Formula & Symmetry & Case & Functional & H adsorption potential (RPBE) [V] & Electrosorption valence γ of adsorbed H at the RPBE level \\
\hline
Co8Ir & I4/mmm & pH: 0 & RPBE & 0.21 & 1 \\